Compound & Symmetry & Functional & Remark & Result & measured \\
\hline
CuMn$_{15}$Se$_{15}$At & Cm & HSE06 & - & max. atomic moment 4.39 μB; magnetization 0.00 T; energy gain of the FM state over the most stable alternative spin configuration -86 meV per magnetic atom & - \\
GdAg$_{24}$InAl$_6$F$_{48}$ & P1 & r2SCAN & the magnetic order is undecided & max. atomic moment 6.85 μB; magnetization 0.08 T; energy gain of the FM state over the most stable alternative spin configuration 0.0 meV per magnetic atom & - \\
Ta$_4$MnSi$_3$ & I4/mcm & r2SCAN & - & max. atomic moment 2.81 μB; magnetization 0.00 T; absolute spin polarisation at the Fermi level 0.00 %; energy gain of the FM state over the most stable alternative spin configuration -37 meV per magnetic atom & - \\
Pa$_3$Pt & P4$_2$/mcm & r2SCAN & - & max. atomic moment 0.69 μB; magnetization 0.16 T; absolute spin polarisation at the Fermi level 4 %; energy gain of the FM state over the most stable alternative spin configuration -61.1 meV per magnetic atom & - \\
KPb6MoS24 & Pm & r²SCAN+rVV10 & - & max. atomic moment 0.12 μB; magnetization 0.02 T; absolute spin polarisation at the Fermi level 38 %; energy gain of the FM state over the most stable alternative spin configuration 6 meV per magnetic atom & - \\
Hg$_{32}$Be$_7$RhSe$_{40}$ & P$\bar{4}$ & r²SCAN+rVV10 & - & max. atomic moment 1.42 μB; magnetization 0.00 T; absolute spin polarisation at the Fermi level 0.00 %; energy gain of the FM state over the most stable alternative spin configuration -7 meV per magnetic atom & - \\
AgNi2O4 & P2/m & r2SCAN & the magnetic order is undecided & max. atomic moment 0.87 μB; magnetization 0.14 T; absolute spin polarisation at the Fermi level 46 %; energy gain of the FM state over the most stable alternative spin configuration 3 meV per magnetic atom & - \\
Ba$_8$Ru$_7$O$_{24}$ & P$\bar{3}$m1 & r2SCAN & - & max. atomic moment 1.32 μB; magnetization 0.00 T; energy gain of the FM state over the most stable alternative spin configuration -97.2 meV per magnetic atom & - \\
Nd$_7$ThRu$_8$O$_{24}$ & Pm & r2SCAN & 4f moments left out; the magnetic order is undecided & max. atomic moment 0.57 μB; magnetization 0.00 T; absolute spin polarisation at the Fermi level 0.00 %; energy gain of the FM state over the most stable alternative spin configuration -6 meV per magnetic atom & - \\
Sc3Ni8Pt & R3m & r2SCAN & the magnetic order is undecided & max. atomic moment 0.32 μB; magnetization 0.12 T; absolute spin polarisation at the Fermi level 38 %; energy gain of the FM state over the most stable alternative spin configuration 4 meV per magnetic atom & - \\
Mn$_3$Fe$_8$Si$_5$ & Pm$\bar{3}$m & r2SCAN & - & max. atomic moment 2.88 μB; magnetization 0.00 T; absolute spin polarisation at the Fermi level 0.00 %; energy gain of the FM state over the most stable alternative spin configuration -29 meV per magnetic atom & - \\
FeCo$_4$Ga$_5$ & P4/mmm & r2SCAN & - & max. atomic moment 2.41 μB; magnetization 0.00 T; absolute spin polarisation at the Fermi level 2 %; energy gain of the FM state over the most stable alternative spin configuration -15 meV per magnetic atom & - \\
CuIn$_{15}$Te$_8$S$_{16}$ & Cm & HSEsol & - & max. atomic moment 0.41 μB; magnetization 0.02 T & - \\
Ni21Ga2B6 & Fm-3m & r2SCAN & the magnetic order is undecided & max. atomic moment 0.70 μB; magnetization 0.08 T; absolute spin polarisation at the Fermi level 34 %; energy gain of the FM state over the most stable alternative spin configuration 14 meV per magnetic atom & - \\
KCu2GeSe4 & I-42m & r²SCAN+rVV10 & the magnetic order is undecided & max. atomic moment 0.08 μB; magnetization 0.02 T; absolute spin polarisation at the Fermi level 5 %; energy gain of the FM state over the most stable alternative spin configuration 1 meV per magnetic atom & - \\
Cr$_3$Mo$_2$O$_{12}$ & Pbcn & r2SCAN & - & max. atomic moment 2.31 μB; magnetization 0.00 T; energy gain of the FM state over the most stable alternative spin configuration -18 meV per magnetic atom & - \\
TaVS$_4$ & Pmc2$_1$ & r²SCAN+rVV10 & the magnetic order is undecided & max. atomic moment 1.46 μB; magnetization 0.00 T; absolute spin polarisation at the Fermi level 0.00 %; energy gain of the FM state over the most stable alternative spin configuration -3 meV per magnetic atom & - \\
TbLu3Fe4Si8 & Pmm2 & r2SCAN & 4f moments left out & max. atomic moment 2.57 μB; magnetization 0.00 T; absolute spin polarisation at the Fermi level 1 %; energy gain of the FM state over the most stable alternative spin configuration -8 meV per magnetic atom & - \\
KV$_{15}$F$_{48}$ & P$\bar{1}$ & r²SCAN+U & the magnetic order is undecided & max. atomic moment 1.54 μB; magnetization 0.37 T; absolute spin polarisation at the Fermi level 100 %; energy gain of the FM state over the most stable alternative spin configuration 0.0 meV per magnetic atom & - \\
Nb$_2$Fe$_3$Si & P6$_3$/mmc & r2SCAN & - & max. atomic moment 2.29 μB; magnetization 0.00 T; absolute spin polarisation at the Fermi level 0.00 %; energy gain of the FM state over the most stable alternative spin configuration -23.4 meV per magnetic atom & - \\
Ca$_3$Mn$_2$Si$_4$O$_{14}$ & C2/c & r²SCAN+U & the magnetic order is undecided & max. atomic moment 3.33 μB; magnetization 0.34 T; energy gain of the FM state over the most stable alternative spin configuration 0.0 meV per magnetic atom & - \\
HfTaRu$_2$ & Fm$\bar{3}$m & r2SCAN & - & max. atomic moment 0.20 μB; magnetization 0.06 T; absolute spin polarisation at the Fermi level 41 % & - \\
Sr$_2$LaV$_2$O$_7$ & P2$_1$/m & r2SCAN & - & max. atomic moment 1.16 μB; magnetization 0.00 T; absolute spin polarisation at the Fermi level 0.00 %; energy gain of the FM state over the most stable alternative spin configuration -19 meV per magnetic atom & - \\
B-site ordered inverse spinel NiFe$_2$O$_4$ & P4$_1$22 & r2SCAN & - & max. atomic moment 3.80 μB; magnetization 0.33 T; energy gain of the FM state over the most stable alternative spin configuration -300 meV per magnetic atom & NiFe2O4 (Fd-3m): saturation magnetisation 0.33 T (298 K); NiFe2O4 (inverse spinel, Fd-3m): ordered moment 4.86 μB (for Fe, tetrahedral A site, neutron diffraction) \\